Calculated properties

Tc2Ru5Ir in Amm2
functional: r2SCAN meta-GGA
electrons per atom (filled shells, Tc 4d): 5.9
band centre from the Fermi level (filled shells, Tc 4d): -3.16 eV
electrons per atom (filled shells, Ru 4d): 7.2
band centre from the Fermi level (filled shells, Ru 4d): -3.19 eV
electrons per atom (filled shells, Ir 5d): 7.8
band centre from the Fermi level (filled shells, Ir 5d): -3.93 eV

MgAs2Se4 in C2/m
functional: r2SCAN meta-GGA
energy above hull: 109 meV/atom
cohesive energy: 2.92 eV/atom
density: 4.92 g/cm³

La4CoO8 in C2/c
functional: HSE06 hybrid DFT
calculated band gap: 2.66 eV

Ba2AgF6 in Cmce
functional: r2SCAN shifted to the HSE06 gap
onset of direct absorption at 1 per μm: 2.88 eV
calculated onset above band gap: 0.15 eV
onset of direct absorption at 10 per μm: 2.88 eV
direct absorption at 589 nm: 0.00 per μm
efficiency of an ideal solar cell 0.5 μm thick by direct absorption: 5.5 %

Sr3SnAs4 in Pnma, 119Sn Mössbauer spectrum
functional: r2SCAN+rVV10
isomer shift against CaSnO3 or SnO2 (Sn): 1.77 mm/s
quadrupole splitting (Sn): -0.42 mm/s
field gradient Vzz (Sn): 4.55 ×10²¹ V/m²
field gradient's asymmetry (Sn): 0.82

FrOsCl6 in C2/c
functional: r2SCAN+rVV10 shifted to the HSE06 gap
refractive index at long wavelengths: 2.10
electronic permittivity: 4.42
refractive index at 589 nm: 2.36
birefringence at long wavelengths: 0.044
birefringence at 589 nm: 0.151
onset of direct absorption at 1 per μm: 2.34 eV

Nb2WSe6 in C2/m
functional: r2SCAN+rVV10
mean Bader basin volume (Nb): 12.9 Å³
mean Bader basin volume (W): 15.3 Å³
mean Bader basin volume (Se): 26.1 Å³

Sr3BiMnO6 in P21/c
functional: r2SCAN+U
electrons per atom (filled shells, O 2p): 5.2
band centre from the valence band top (filled shells, O 2p): -2.73 eV